face-centered cubic metallic silver, +0.75% biaxial strain in the (001) plane by PBEsol (remark: doubtful: the k-mesh, or the interpolation on it, may be too coarse) => energy relative to the unstrained structure -0.064 meV per atom, mean in-plane stress σ_∥ (positive = tensile) 0.082 GPa